With r2SCAN+rVV10, we obtain for C10H11MnO3 (P21/m) a C46 of -0.3 GPa.

With DFT-r2SCAN, we obtain for germanium dioxide (GeO2) (C2) a C11 of 50.8 GPa, a C12 of 13.9 GPa, a C13 of 16.8 GPa, a C22 of 58.7 GPa, a C23 of 9.2 GPa and a C33 of 74.6 GPa.

Calculations on RuRhPd (P4/nmm) with DFT-r2SCAN yield a C11 of 491 GPa, a C12 of 116 GPa, a C13 of 179 GPa, a C33 of 367 GPa, a C44 of 132 GPa and a C66 of 98.2 GPa.

Calculations on CaNi2Zn10 (Fmmm) with DFT-r2SCAN yield a C11 of 168 GPa, a C12 of 56.3 GPa, a C13 of 60.5 GPa, a C22 of 129 GPa, a C23 of 89.6 GPa and a C33 of 138 GPa.

With DFT-r2SCAN, we obtain for CdZnS2 (Cm) a C44 of 30.3 GPa, a C55 of 26.4 GPa, a C66 of 17.9 GPa, a C15 of 3.2 GPa, a C25 of 7.9 GPa and a C35 of -11.7 GPa.

Calculations on lanthanum dioxymonocyanamide (La2O2(CN2)) (P-3m1) with DFT-r2SCAN yield a C11 of 159 GPa, a C12 of 74.8 GPa, a C13 of 75.7 GPa, a C33 of 174 GPa, a C44 of 5.1 GPa and a C14 of -1.8 GPa.

Calculations on Rb2Cr2US6 (C2/m) with r2SCAN+rVV10 yield a C44 of 16.4 GPa, a C55 of 18.0 GPa, a C66 of 29.9 GPa, a C15 of -6.4 GPa, a C25 of 10.8 GPa and a C35 of 0.9 GPa.

Calculations on VCuAl (P4/nmm) with DFT-r2SCAN yield a C11 of 215 GPa, a C12 of 138 GPa, a C13 of 105 GPa, a C33 of 243 GPa, a C44 of 104 GPa and a C66 of 122 GPa.

With DFT-r2SCAN, we obtain for Y2CuB2 (Cmmm) a C11 of 265 GPa, a C12 of 55.7 GPa, a C13 of 27.6 GPa, a C22 of 127 GPa, a C23 of 84.1 GPa and a C33 of 172 GPa.

Calculations on Hf4PdAg (P4/mmm) with DFT-r2SCAN yield a C11 of 215 GPa, a C12 of 62.6 GPa, a C13 of 119 GPa, a C33 of 147 GPa, a C44 of 75.8 GPa and a C66 of 55.1 GPa.

With DFT-r2SCAN, we obtain for YMnAl3 (Pnma) a C11 of 154 GPa, a C12 of 27.8 GPa, a C13 of 48.6 GPa, a C22 of 148 GPa, a C23 of 48.4 GPa and a C33 of 150 GPa.

With r2SCAN+rVV10, we obtain for Li2In2SiSe6 (Cc) a C44 of 15.5 GPa, a C55 of 18.3 GPa, a C66 of 17.9 GPa, a C15 of -3.5 GPa, a C25 of -1.4 GPa and a C35 of -2.5 GPa.

Calculations on Sc4Ru2PdZn (R-3m) with DFT-r2SCAN yield a C11 of 193 GPa, a C12 of 98.7 GPa, a C13 of 91.7 GPa, a C33 of 199 GPa, a C44 of 47.4 GPa and a C14 of -8.7 GPa.

With r2SCAN+rVV10, we obtain for C6H10N4O8S2Zn (P-1) a C44 of 16.9 GPa, a C55 of 12.3 GPa, a C66 of 11.1 GPa, a C14 of 1.5 GPa, a C15 of -0.8 GPa and a C16 of -1.9 GPa.

With DFT-r2SCAN, we obtain for HfRh4Al3 (R-3m) a C11 of 305 GPa, a C12 of 165 GPa, a C13 of 149 GPa, a C33 of 322 GPa, a C44 of 46.7 GPa and a C14 of -40.2 GPa.

Calculations on LaAg5Se4 (Immm) with DFT-r2SCAN (remark: elastically unstable) yield a C44 of 6.6 GPa, a C55 of 10.8 GPa and a C66 of -5.3 GPa.

With DFT-r2SCAN, we obtain for dmitryivanovite (monocalcium aluminate) a C44 of 43.2 GPa, a C55 of 54.7 GPa, a C66 of 46.0 GPa, a C15 of 0.7 GPa, a C25 of -7.9 GPa and a C35 of 10.6 GPa.

With DFT-r2SCAN, we obtain for Ti8V2Fe (C2/m) a C11 of 181 GPa, a C12 of 80.1 GPa, a C13 of 56.7 GPa, a C22 of 157 GPa, a C23 of 82.1 GPa and a C33 of 174 GPa.

With r2SCAN+rVV10, we obtain for Sr2ScHfAs4 (P2/m) a C46 of 23.2 GPa.

Calculations on Co2ScSbO6 (R3) with r2SCAN+U yield a C11 of 316 GPa, a C12 of 151 GPa, a C13 of 125 GPa, a C33 of 271 GPa, a C44 of 84.8 GPa and a C14 of -2.2 GPa.

Calculations on Ti2O(PO4)2·2H2O (P-1) with DFT-r2SCAN yield a C44 of 33.1 GPa, a C55 of 50.3 GPa, a C66 of 23.8 GPa, a C14 of 5.9 GPa, a C15 of 18.7 GPa and a C16 of 2.2 GPa.

With r2SCAN+rVV10, we obtain for Ca2NiSi (R3m) a C11 of 86.8 GPa, a C12 of 29.2 GPa, a C13 of 12.6 GPa, a C33 of 46.8 GPa, a C44 of 6.3 GPa and a C14 of 2.9 GPa.

With r2SCAN+U, we obtain for Co6OF11 (Cm) a C44 of 22.7 GPa, a C55 of 58.6 GPa, a C66 of 21.9 GPa, a C15 of -4.7 GPa, a C25 of 30.6 GPa and a C35 of -3.9 GPa.

Calculations on orthorhombic lithium hexafluoroferrate with r2SCAN+U yield a C44 of 38.4 GPa, a C55 of 27.9 GPa and a C66 of 31.2 GPa.